Task: estimate the PET-OMat-S (machine-learned potential) result for orthorhombic GaInAlN3 (space group Imm2, #44) (remark: without LO-TO splitting).
Answer: top zone-centre optical mode 604 cm-1

Task: estimate the rigid-ion Morse (force field) result for rhombohedral MgZnO2 (space group R-3m, #166) (biaxial ε_∥ = +0.75%, (0001) plane) (remark: without LO-TO splitting).
Answer: top zone-centre optical mode 699 cm-1